Simulation summary

Q: What does PBE give for the (112) surface of La3Sn (I4/mmm)?
A: The surface formation energy is 0.71 J m⁻².

Task: estimate the PBE result for the KIr$_2$P$_2$(001) surface (I4/mmm).
Answer: surface formation energy 0.30 J m⁻²

Q: What does PBE give for the CaF2-type CoSi$_2$(111) surface (no spin)?
A: The surface formation energy is 1.44 J m⁻².

Task: estimate the r²SCAN+rVV10 result for the Ce$_2$BCN(010) surface (Cmcm).
Answer: surface formation energy 1.03 J m⁻²

Task: estimate the PBE result for the PaB$_2$(11-20) surface (P6/mmm).
Answer: surface formation energy 2.68 J m⁻²

Task: estimate the r²SCAN+rVV10 result for the PbCu$_2$O$_2$(021) surface (C2/c).
Answer: surface formation energy 0.83 J m⁻²

Q: What does r²SCAN+rVV10 give for the SrAl$_2$H$_2$(0001) surface (P-3m1) (another cut)?
A: The surface formation energy is 1.03 J m⁻².

Task: estimate the r²SCAN+rVV10 result for the (001) surface of Na2Ru3Rh3P5 (I-4m2).
Answer: surface formation energy 0.64 J m⁻²

Q: What does r²SCAN give for the ScBe$_3$AlC$_3$(01-18) surface (R3m) (remark: may be polar)?
A: The surface formation energy is 1.60 J m⁻².

Task: estimate the r²SCAN+rVV10 result for the CdW$_2$S$_7$(021) surface (C2) (remark: may be polar).
Answer: surface formation energy 0.28 J m⁻²

Task: estimate the r²SCAN+rVV10 result for the NaCuTe(0001) surface (P6$_3$/mmc).
Answer: surface formation energy 0.50 J m⁻²

Q: What does r²SCAN give for the BaPdH$_2$(110) surface (P4/mmm)?
A: The surface formation energy is 0.38 J m⁻².

Q: What does PBE give for the BaIrIn(001) surface (P4/nmm)?
A: The surface formation energy is 0.16 J m⁻².

Task: estimate the r²SCAN+rVV10 result for the (11-1) surface of BaSeS (P-1).
Answer: surface formation energy 0.46 J m⁻²

Q: What does PBE give for the BaLaAu(010) surface (Cmcm)?
A: The surface formation energy is 0.23 J m⁻².

Q: What does r²SCAN give for the Ba$_3$Y$_4$O$_9$(01-12) surface (R3)?
A: The surface formation energy is 0.94 J m⁻².

Q: What does PBE give for the Lu$_2$Nb$_2$CN$_3$(01-18) surface (R-3m)?
A: The surface formation energy is 1.23 J m⁻².

Task: estimate the r²SCAN result for the LiLu$_2$Pt(111) surface (Fm-3m).
Answer: surface formation energy 1.06 J m⁻²

Task: estimate the r²SCAN+rVV10 result for the MAB phase Mo$_2$AlB$_2$(010) surface (Cmmm).
Answer: surface formation energy 2.66 J m⁻²

Task: estimate the r²SCAN+rVV10 result for the CaAlTeI$_3$(10-2) surface (P2$_1$/m).
Answer: surface formation energy 0.19 J m⁻²

Task: estimate the PBE result for the C15 Laves phase CeRh$_2$(111) surface.
Answer: surface formation energy 1.66 J m⁻²

Task: estimate the r²SCAN+rVV10 result for the alpha-CdCrO$_4$(112) surface (no spin).
Answer: surface formation energy 0.59 J m⁻²

Task: estimate the r²SCAN result for the LiPt$_2$Al(111) surface (Fm-3m).
Answer: surface formation energy 1.51 J m⁻²

Task: estimate the PBE result for the Pt$_2$BeB$_2$(103) surface (I4/mmm).
Answer: surface formation energy 1.07 J m⁻²

Q: What does PBE give for the CsBaRu$_4$P$_4$(001) surface (P4/mmm)?
A: The surface formation energy is 0.26 J m⁻².

Task: estimate the r²SCAN+rVV10 result for the LaSb$_2$(101) surface (I4/mmm).
Answer: surface formation energy 0.54 J m⁻²

Task: estimate the r²SCAN+rVV10 result for the TlScS$_2$(0001) surface (P6$_3$/mmc) (another cut) (remark: may be polar).
Answer: surface formation energy 0.94 J m⁻²

Q: What does r²SCAN+rVV10 give for the ThCr2Si2-type SrPd$_2$Sb$_2$(116) surface?
A: The surface formation energy is 0.81 J m⁻².

Q: What does r²SCAN+rVV10 give for the perovskite-type LaRh$_3$B(100) surface?
A: The surface formation energy is 2.22 J m⁻².

Q: What does r²SCAN+rVV10 give for the TiNH(331) surface (F-43m) (remark: may be polar)?
A: The surface formation energy is 1.13 J m⁻².

Task: estimate the r²SCAN result for the BaNiAs(201) surface (Cmce) (no spin).
Answer: surface formation energy 0.80 J m⁻²

Task: estimate the r²SCAN result for the CaHf$_2$Pt$_2$(001) surface (I4/mmm) (another cut).
Answer: surface formation energy 1.39 J m⁻²